Computed values

InPt$_{9}$Zr$_{2}$ [P4/mmm, No. 123]; r2SCAN meta-GGA; average interband contribution to Im(ε) in the 800–2500 nm range 27
Zn$_{5}$RuSc$_{6}$ [Cmmm, No. 65]; r2SCAN meta-GGA; average interband contribution to Im(ε) in the 800–2500 nm range 19
Ru$_{2}$NiNb [P4/mmm, No. 123]; r2SCAN meta-GGA; average interband contribution to Im(ε) in the 800–2500 nm range 47
ZnRh$_{4}$La$_{2}$P$_{3}$ [P$\bar{4}$m2, No. 115]; r2SCAN meta-GGA; average interband contribution to Im(ε) in the 800–2500 nm range 28
Cu$_{2}$Pt$_{7}$ [P$\bar{3}$1m, No. 162]; r2SCAN meta-GGA; average interband contribution to Im(ε) in the 800–2500 nm range 56
ZnTi$_{2}$B$_{2}$ [Cmmm, No. 65]; r2SCAN meta-GGA; average interband contribution to Im(ε) in the 800–2500 nm range 23
Bi$_{3}$Ba [C2/m, No. 12]; r2SCAN+rVV10; average interband contribution to Im(ε) in the 800–2500 nm range 15
SnNiDy [Pnma, No. 62]; r2SCAN meta-GGA; average interband contribution to Im(ε) in the 800–2500 nm range 20
WTi$_{2}$Sc [P4/mmm, No. 123]; r2SCAN meta-GGA; average interband contribution to Im(ε) in the 800–2500 nm range 32
InCo$_{2}$Ta$_{2}$ [P4/mbm, No. 127]; r2SCAN meta-GGA; average interband contribution to Im(ε) in the 800–2500 nm range 35
SrNb6Sn6 [P6/mmm]; r2SCAN meta-GGA; average interband contribution to Im(ε) in the 800–2500 nm range 39
Zr$_{2}$SrSe$_{4}$ [Cmcm, No. 63]; r2SCAN+rVV10; average interband contribution to Im(ε) in the 800–2500 nm range 8.5